Task: estimate the DD-PBE0 on HSE06 geometries result for the (S(Si)–O(i)) defect complex in Si (charge +1, spin 1/2, about C1 symmetry, nucleus: S with 3 Si at 2.26 to 2.36 Å, part of the defect, 2.93 Å from the atom with the most spin) (remark: the isotropic part lacks core polarization).
Answer: isotropic ³³S hyperfine coupling a 134 MHz and axial ³³S hyperfine coupling b (A∥ = a + 2b) 1.23 MHz

Task: estimate the PBEsol on HSE06 geometries result for the S(O) defect in InGaZnO4 (space group P2/m, no. 10) (Ga and Zn ordered in rows, charge +3, spin 1/2, on the O site with 3 In and 1 Zn at a mean 2.12 Å, about C1 symmetry, nucleus: S with 1 O at 1.63 Å, 1 Zn at 2.37 Å and 1 In at 2.49 Å, part of the defect and with the most spin) (remark: this charge is never the stable one; the isotropic part lacks core polarization).
Answer: isotropic ³³S hyperfine coupling a 60.3 MHz and axial ³³S hyperfine coupling b (A∥ = a + 2b) 48.6 MHz